Computed values

tantalum disilicide in P6222, Si self-interstitial (Si_i) by RPBE (remark: the same calculation in r2SCAN missed its lab check on diffusion in compounds) → migration barrier in the basal plane 0.48 eV, activation enthalpy of diffusion perpendicular to c, ΔHf + ΔHm, at stoichiometry and 300 °C 4.50 eV, basal-plane migration barrier relative to the lowest metastable state on the path 0.14 eV, activation energy for migration along [001] 0.48 eV, c-axis diffusion activation energy Q, E_f + Em, stoichiometric composition at 300 °C 4.50 eV, Em (∥ c) from the lowest metastable minimum on the path 0.14 eV
isolated system of one neutral gallium atom and one neutral cadmium atom, lowest electronic state found by scalar-relativistic r2SCAN → ε_HOMO(R = 1.3 Å) -5.05 eV, ε_HOMO(R = 1.4 Å) -4.87 eV, ε_HOMO(R = 1.5 Å) -4.64 eV, ε_HOMO(R = 1.6 Å) -4.49 eV, ε_HOMO(R = 1.8 Å) -4.23 eV, ε_HOMO(R = 2 Å) -4.01 eV
electron-impact ion-pair formation from gas-phase CoBr(CO)3 giving Co(CO)3⁺ and Br⁻ by PBE0-D3(BJ)//ωB97X-D3(BJ) (remark: not checked against measurements; a ground state's spin is unsure) → minimum energy thermochemically required for the reaction at 0 K 6.92 eV
reaction Ni(CH2CHCH2)(Cp)* → Ni(Cp)* + CH2CHCH2* on Ni-terminated δ-Ni2Si(100) (axes b < a < c) by harmonic transition-state theory on r2SCAN+rVV10//rev-vdW-DF2 (remark: the same calculation in rev-vdW-DF2 missed its lab check on barriers; the saddle is mainly another motion than the bond's breaking) → 200 °C forward rate constant, log10(k/s⁻¹) 10.6, 300 °C forward rate constant, log10(k/s⁻¹) 11.0, 400 °C forward rate constant, log10(k/s⁻¹) 11.3, log10 of the reverse rate coefficient in s⁻¹ per surface site at 300 °C, for unit coverages of the reacting species 7.3, common logarithm of the reaction probability per molecule striking the surface from the gas at 300 °C 0.0
4H-SiC in P63mc, O on C's site next to interstitial H, 4H polytype, charge 0, spin 1/2, on the quasi-cubic site of C, about C1 symmetry, nucleus: Si with 4 C at 1.88 to 1.89 Å, 2.96 Å from the atom with the most spin by HSE06 hybrid DFT (remark: this charge is never the stable one; rough, as it's sensitive to the k-mesh; the isotropic part lacks core polarization) → isotropic HFCC of ²⁹Si -19.8 MHz, ²⁹Si anisotropic hyperfine parameter b (with A∥ = a + 2b) -2.07 MHz
B substituting for Si at the coincidence interface of tetragonal MoSi2(110) with Si-terminated 3C-SiC(111), substituting for Si 1.1 Å from the interface plane, one solute atom per 0.71 nm², matched at 4:9 surface cells, rotated by 0.1°, SiC strained by -2% and -2.3% by r2SCAN meta-GGA (remark: not checked against measurements; an idealized interface, with no sites tried inside the SiC) → solute binding energy relative to a substitutional site in bulk MoSi2, negative if bound 0.09 eV
the reaction cyclo[C(CC)CCCHCHCH]* → cyclo[C(C)CCCHCHCH]* + C* on Ru(10-15) by RPBE//rev-vdW-DF2 (remark: not checked against measurements) → reaction energy with each species adsorbed separately -0.08 eV
bare (110) surface of rutile TiO2, etch step *Ti + *OH + HBr(g) → *Ti-Br + H2O(g) (HBr turning OH into H2O; once the site has reacted with 1 HBr), 1.15 nm² cell by ωB97M-V//r2SCAN+rVV10 (remark: not checked against measurements; sensitive to the slab's thickness) → energy of the separated products relative to the separated reactants 0.86 eV, best-site net reaction energy including product desorption, relative to the separated reactants 0.37 eV, reaction energy with products still adsorbed, relative to the separated reactants -1.13 eV